Computed values

crystal; symmetry; functional; result
Y8GeP3Se4; R-3m; r²SCAN; "nearest-neighbour bond length d(Y–P) 2.80 angstrom; nearest-neighbour bond length d(Y–Ge) 2.82 angstrom; nearest-neighbour bond length d(Y–Se) 2.94 angstrom"
MgZr2Ga; P4/mmm; r²SCAN; "nearest-neighbour bond length d(Mg–Zr) 3.03 angstrom; nearest-neighbour bond length d(Zr–Ga) 3.03 angstrom"
Ta3NbPt; P21/m; r²SCAN; "nearest-neighbour bond length d(Ta–Pt) 2.77 angstrom; nearest-neighbour bond length d(Ta–Nb) 2.82 angstrom"
D019 Zr3Al; -; r²SCAN; "shortest Zr–Zr distance 3.00 angstrom; nearest-neighbour bond length d(Zr–Al) 3.07 angstrom"
Y6AlSe3S2; C2/m; r²SCAN; "nearest-neighbour bond length d(Y–S) 2.76 angstrom; nearest-neighbour bond length d(Y–Al) 2.84 angstrom; nearest-neighbour bond length d(Y–Se) 2.87 angstrom"
CaPd4CuSn2; R-3m; r²SCAN; "nearest-neighbour bond length d(Pd–Cu) 2.50 angstrom; nearest-neighbour bond length d(Pd–Sn) 2.68 angstrom; nearest-neighbour bond length d(Ca–Pd) 3.05 angstrom"
C10H22O2Sn; P-1; r2SCAN+rVV10; "nearest-neighbour bond length d(H–C) 1.09 angstrom; nearest-neighbour bond length d(C–O) 1.42 angstrom; shortest C–C distance 1.52 angstrom; nearest-neighbour bond length d(Sn–O) 2.13 angstrom"
La5Sc4Pt4; I4/m; r²SCAN; "nearest-neighbour bond length d(Sc–Pt) 2.68 angstrom; nearest-neighbour bond length d(La–Pt) 3.18 angstrom"
NbMnPd4; C2/m; r²SCAN; "nearest-neighbour bond length d(Mn–Pd) 2.71 angstrom; nearest-neighbour bond length d(Nb–Pd) 2.77 angstrom"
Zr2Ti5NbCo2; P4/mbm; r²SCAN; "nearest-neighbour bond length d(Ti–Co) 2.41 angstrom; nearest-neighbour bond length d(Ti–Nb) 2.78 angstrom; nearest-neighbour bond length d(Zr–Co) 2.95 angstrom"
Ra2MnUO6; Fm-3m; r2SCAN+U; "nearest-neighbour bond length d(U–O) 2.09 angstrom; nearest-neighbour bond length d(Mn–O) 2.20 angstrom; nearest-neighbour bond length d(Ra–O) 3.04 angstrom"
Yb2Pt(BO3)2; P-1; r²SCAN; "nearest-neighbour bond length d(B–O) 1.36 angstrom; nearest-neighbour bond length d(Pt–O) 2.02 angstrom; nearest-neighbour bond length d(Yb–O) 2.19 angstrom"